Computed values

According to DFT-r2SCAN, an isolated 1.36 nm thick (110) slab of cubic iridium (space group Fm-3m, No. 225) (d = 10 ML, current parallel to [1-10], T = 300 K) (remark: not checked against measurements) has a ballistic conductance per width (Fermi level shifted by -0.2 eV) of 25.9 G₀/nm, a ballistic conductance per width (Fermi level shifted by -0.1 eV) of 26.9 G₀/nm, a ballistic conductance per width (Fermi level shifted by +0.1 eV) of 26.6 G₀/nm and a ballistic conductance per width (Fermi level shifted by +0.2 eV) of 28.3 G₀/nm. According to HSE06+D3(BJ)//r2SCAN+rVV10, a single Fe atom adsorbed on monolayer MoS2 (non-reacted adsorption configuration) (remark: the same calculation in r2SCAN+rVV10 missed its lab check) has a binding energy against the free atom (positive if bound) of 1.18 eV.